Computed values

r2SCAN meta-GGA gives ordered Hf₀.₂₅Zr₀.₇₅O₂ (No. 21) a lattice constant a of 5.665 Å, a lattice constant b of 10.65 Å, a lattice constant c of 5.665 Å, a density of 5.637 g/cm³, a mean distance to the nearest neighbour of 2.065 Å and a mean distance from Hf to its 6 nearest neighbours of 2.078 Å.
r2SCAN meta-GGA predicts that Ga2Al2PAs3 (Cm) has a lattice constant a of 11.23 Å, a lattice constant b of 7.953 Å and a lattice constant c of 9.731 Å.
r2SCAN meta-GGA gives YHfZn₂ (No. 123) a lattice constant a of 3.395 Å and a lattice constant c of 6.901 Å.
r2SCAN meta-GGA gives a Hg-for-In substitution (HgIn) in Pt₇In (No. 225) (1 in 4) a lattice constant a of 7.954 Å, a mean distance from the doped site to its 12 nearest neighbours of 2.829 Å and a change in volume per atom of 0.066 %.
r²SCAN+rVV10 predicts that CrPO₅ (No. 85) has a lattice constant a of 5.863 Å, a density of 3.552 g/cm³, a mean distance to the nearest neighbour of 1.535 Å and a mean spacing of the layers of 4.433 Å.
r2SCAN meta-GGA gives a Cu-for-Nb substitution (CuNb) in Ba₃SrNb₂O₉ (No. 164) (1 in 4) a lattice constant a of 5.909 Å, a lattice constant c of 7.505 Å, a mean distance from the doped site to its 3 nearest neighbours of 1.848 Å and a change in volume per atom of -3.591 %.
r2SCAN meta-GGA predicts that SrNi4In2 (I4/mcm) has a lattice constant a of 7.889 Å, a lattice constant c of 7.815 Å, a density of 7.538 g/cm³, a mean distance to the nearest neighbour of 2.577 Å and a shortest distance between two atoms of 2.402 Å.
r2SCAN meta-GGA predicts that Li substituting for Ti (6-fold site) in Ti3C2Si (P63/mmc) (16.7% Li) has a lattice constant a of 3.101 Å, a mean distance from the doped site to its 6 nearest neighbours of 2.315 Å and a change in volume per atom of 2.804 %.